Sr4Hf3GeO12 (No. 2) was studied in DFT-r2SCAN, where its net moment equals 0.00 μB per atom.